{"compound": "Mo3Co3Al2", "space_group": "R32", "system": "at 4 GPa", "method": "SG4", "density of states within about 0.2 eV of the Fermi level [states/eV per atom]": 0.854}
{"compound": "PbMgNa2Se4", "space_group": "#82", "system": "at 1 GPa", "method": "r2SCAN", "lowest optical phonon at the zone centre (negative if imaginary) [cm⁻¹]": 55.35}